Calculated properties

| Crystal | System | Theory | Remark | Slab energy in excess of the bulk crystal divided by the total area of both surfaces [J/m^2] | Energy with respect to the bulk monoclinic (P21/c) phase [meV per cation] | Vacuum level offset ΔE$_{vac}$ (positive polar face minus negative polar face) [eV] |
|---|---|---|---|---|---|---|
| freestanding (011)-oriented HfO$_2$ thin film 8 cation layers thick, cut from the ferroelectric orthorhombic Pca2_1 phase | polar axis c, in-plane lattice relaxed, with areas as cut, bare, faces named by its polarization as cut | LDA on r2SCAN+rVV10 geometries | not checked against measurements; the film left that phase as it relaxed, and what it became depends on the search | 1.216 | 401.0 | 0.00 |